Calculated properties

unpassivated Si(100) reconstructed into asymmetric dimers with p(2×2) periodicity, band of the Si-Cl stretch of Cl bonded to Si (mixed with the motion of the slab's own bonds; one mode per cell) at the reacting site after the step SiMe3Cl → SiMe3* + Cl*, cell area 1.2 nm²
functional: DFT-PBEsol
remark: the product may have lower forms
d_avg of the bonds involved in the stretching mode: 2.097 Å

alpha-cristobalite SiO2 (101) surface carrying 4.9 × 10¹⁴ single silanols/cm², band of the O-H stretch of weakly hydrogen-bonded OH bonded to Hf and Si (one mode per cell) at the reacting site after the step O-HfCl3* + H2S → O-HfCl2(SH)* + HCl (earlier: HfCl4 binds at O-H and loses Cl as HCl), cell area 1.6 nm²
functional: rev-vdW-DF2
remark: the product may have lower forms
d_avg of the bonds involved in the stretching mode: 0.987 Å

(0001) surface of β-Si3N4 bearing 6.0 NH2 and 6.0 NH per square nanometer, band of the symmetric C-H stretch of CH3 bonded to N (mixed with the C-H stretch of CH3 bonded to N; 2 modes per cell) at the reacting site after the step N-H* + HfCp(NMe2)3 → N-Hf(C5H5)(NMe2)2* + HNMe2, cell area 1.5 nm²
functional: DFT-PBEsol
remark: the product may have lower forms
d_avg of the bonds involved in the stretching mode: 1.114 Å